Computed values

At the r²SCAN level, Ar at the (10-12)[1-210] symmetric tilt grain boundary in hcp Ru (one solute atom per 0.69 nm²) (remark: not checked against measurements) shows a surface binding energy of the solute relative to a substitutional site in bulk Ru, negative for binding, at the most stable site on either fracture surface of -9.08 eV.